Computed values

PBEsol on rescaled r²SCAN geometries run on Nb (Im-3m), free-standing 1.32 nm diameter [100] nanowire, 25 atoms per period (remark: functionals differ widely on its moments) finished: electronic density of states at the Fermi energy, N(EF) = 1.60 states/(eV atom)
PBEsol on rescaled r²SCAN geometries run on Mo1 P1 (P-6m2), free-standing 1.11 nm thick (0001) film, 7 atomic layers, Mo-terminated on both sides, ordered H adlayer of 5.5 atoms/nm² on the top surface finished: density of states at the Fermi energy per conductor atom = 0.934 states/(eV atom)
DFT-r2SCAN run on Al3 Sc1 (Pm-3m), free-standing 0.78 nm diameter [111] nanowire, wire stoichiometry Al15Sc5, 20 atoms in the 1D unit cell (remark: magnetic here, unlike the bulk, perhaps spuriously; another spin state competes) finished: electronic density of states at the Fermi energy, N(EF) = 0.380 states/(eV atom)
LDA on PBEsol geometries run on Si2 Ti1 (Fddd), antisite disorder, chemical long-range order 0.74 on a scale from 0 for random to 1 for ordered finished: electronic density of states at the Fermi energy, N(EF) = 0.47 states/(eV atom), ΔE per atom with respect to the ideal crystal = 0.208 eV per atom
PBEsol on rescaled r²SCAN geometries run on As1 Nb1 (I41md), free-standing 0.59 nm thick (001) film, thickness: 4 atomic layers, termination: asymmetric (Nb on top), adsorbate: N (ordered, top side only), coverage: 8.3 atoms/nm² finished: density of states at the Fermi energy per conductor atom = 1.15 states/(eV atom)
r²SCAN on PBEsol geometries run on Si1 Ti1 (Pnma), randomly placed Ti vacancies, c = 3.1/100 per lattice site, or 6% relative to Ti sites only finished: electronic density of states at the Fermi energy, N(EF) = 0.45 states/(eV atom)
PBEsol + non-self-consistent spin-orbit coupling on rescaled r²SCAN geometries run on Ir (Fm-3m), free-standing 0.63 nm diameter [110] nanowire, 6 atoms per period (remark: the relaxation wasn't fully converged; functionals differ widely on its moments) finished: electronic density of states at the Fermi energy, N(EF) = 1.86 states/(eV atom)
PBEsol on rescaled r²SCAN geometries run on Cu (Fm-3m), free-standing 0.21 nm thick (111) film, 1 atomic layer finished: electronic density of states at the Fermi energy, N(EF) = 0.272 states/(eV atom)
PBEsol + non-self-consistent spin-orbit coupling on rescaled r²SCAN geometries run on Rh (Fm-3m), free-standing 0.27 nm thick (110) film, 2 atomic layers finished: electronic density of states at the Fermi energy, N(EF) = 1.28 states/(eV atom)
RPBE on rescaled r²SCAN geometries run on C1 W1 (P-6m2), free-standing 0.87 nm diameter [0001] nanowire, wire stoichiometry W8C8, 16 atoms in the 1D unit cell finished: electronic density of states at the Fermi energy, N(EF) = 0.614 states/(eV atom)
RPBE on rescaled PBEsol geometries run on Al1 Co1 (Pm-3m), free-standing 3.02 nm thick (111) film, 37 atomic planes thick, aluminum outermost on each side finished: electronic density of states at the Fermi energy, N(EF) = 0.405 states/(eV atom)
LDA on PBEsol geometries run on non-crystalline Mo30Si45N25, structure obtained by quenching the liquid (remark: a learned potential made the glass) finished: Fermi-level density of states = 0.36 states/(eV atom)
DFT-r2SCAN run on Ru (P63/mmc), free-standing 0.21 nm thick (0001) film, 1 monolayer (remark: magnetic here, unlike the bulk, perhaps spuriously) finished: electronic density of states at the Fermi energy, N(EF) = 1.09 states/(eV atom)
DFT-r2SCAN run on Rh1 Si1 (Pnma), free-standing 0.64 nm thick (001) film, 8 atomic planes, both surfaces ending in Si 0.93 Å above the adjacent Rh plane as cut finished: electronic density of states at the Fermi energy, N(EF) = 0.504 states/(eV atom)
RPBE on rescaled r²SCAN geometries run on W (Im-3m), free-standing 0.43 nm diameter [110] nanowire, 4 atoms per period finished: electronic density of states at the Fermi energy, N(EF) = 0.810 states/(eV atom)
LDA on PBEsol geometries run on Co (P63/mmc), randomly placed interstitial H atoms, 12.0 per 100 lattice sites, begun with parallel moments finished: electronic density of states at the Fermi energy, N(EF) = 0.77 states/(eV atom)
PBEsol on rescaled r²SCAN geometries run on Mo (Im-3m), free-standing 1.12 nm thick (110) film, 5 layers of atoms, upper face decorated with ordered fluorine adatoms at an areal density of 7.1 nm⁻² finished: density of states at the Fermi energy per conductor atom = 0.734 states/(eV atom)
RPBE on rescaled r²SCAN geometries run on NiSi2 (Fm-3m), free-standing 4.97 nm thick (111) film, 48 atomic layers, both faces Si-terminated and cut 0.78 Å above the next Ni layer finished: electronic density of states at the Fermi energy, N(EF) = 0.305 states/(eV atom)
r²SCAN on PBEsol geometries run on WSi2 (I4/mmm), randomly placed interstitial C atoms, 12.2 per 100 lattice sites (remark: the interstitials may not be on their most stable site; a cell changed shape, which a film might not allow) finished: electronic density of states at the Fermi energy, N(EF) = 0.20 states/(eV atom)
DFT-PBEsol run on Al2 Ti1 (Cmmm), randomly placed Ti vacancies, c = 6.2/100 per lattice site, or 19% relative to Ti sites only finished: electronic density of states at the Fermi energy, N(EF) = 0.51 states/(eV atom)
DFT-r2SCAN run on Al1 Pt1 (P213), free-standing 0.49 nm thick (100) film, 4 layers of atoms, each face ending in aluminum and platinum, cut 0.92 Å above the Al/Pt layer beneath finished: electronic density of states at the Fermi energy, N(EF) = 0.335 states/(eV atom)
DFT-r2SCAN run on Al1 Rh1 (Pm-3m), free-standing 1.8 nm thick (111) film, 21 atomic planes thick, aluminum outermost on each side finished: electronic density of states at the Fermi energy, N(EF) = 0.294 states/(eV atom)
DFT-r2SCAN run on Al (Fm-3m), free-standing 1.79 nm thick (100) film, 9 atomic layers finished: electronic density of states at the Fermi energy, N(EF) = 0.390 states/(eV atom)
r²SCAN on PBEsol geometries run on Al3 Ti1 (I4/mmm), randomly placed Ti atoms on Al sites, D0_22 phase, defects on 4% of Al sites, or 3.1 per 100 total sites finished: electronic density of states at the Fermi energy, N(EF) = 0.46 states/(eV atom)
PBEsol on rescaled r²SCAN geometries run on NiAl (Pm-3m), free-standing 0.74 nm thick (111) film, 9 atomic layers, both faces Al-terminated, with 7.1 F atoms/nm² adsorbed in an ordered layer on the top face finished: density of states at the Fermi energy per conductor atom = 0.547 states/(eV atom)
DFT-r2SCAN run on Ag (Fm-3m), free-standing 1.31 nm diameter [111] nanowire, 55 atoms per repeat finished: electronic density of states at the Fermi energy, N(EF) = 0.292 states/(eV atom)
PBEsol on rescaled r²SCAN geometries run on TaP (I41md), free-standing 0.49 nm diameter [100] nanowire, 4 atoms per repeat, as Ta2P2 finished: smearing-broadened DOS(EF) for an in-gap Fermi level = 0.590 states/(eV atom)
PBEsol on rescaled r²SCAN geometries run on IrAl (Pm-3m), free-standing 1.85 nm diameter [100] nanowire, 60 atoms per repeat, as Al30Ir30 finished: electronic density of states at the Fermi energy, N(EF) = 0.346 states/(eV atom)
PBEsol on rescaled r²SCAN geometries run on RuAl (Pm-3m), free-standing 0.82 nm diameter [100] nanowire, 12 atoms per repeat, as Al6Ru6 (remark: functionals differ widely on its moments) finished: electronic density of states at the Fermi energy, N(EF) = 0.990 states/(eV atom)
DFT-r2SCAN run on Mo1 Si2 (I4/mmm), free-standing 1.65 nm diameter [110] nanowire, wire stoichiometry Mo24Si48, 72 atoms in the 1D unit cell finished: electronic density of states at the Fermi energy, N(EF) = 0.362 states/(eV atom)
DFT-PBEsol run on Pd2 Si1 (P-62m), randomly placed interstitial O atoms, 12.2 defects per 100 lattice sites (remark: from only two cells; the lattice partly rebuilt itself on relaxing; a cell changed shape, which a film might not allow) finished: electronic density of states at the Fermi energy, N(EF) = 0.29 states/(eV atom)
PBEsol on rescaled r²SCAN geometries run on As1 Ta1 (I41md), free-standing 0.67 nm thick (112) film, thickness: 6 atomic layers, surfaces: nonequivalent, top termination: Ta (remark: functionals differ widely on its moments) finished: electronic density of states at the Fermi energy, N(EF) = 0.738 states/(eV atom)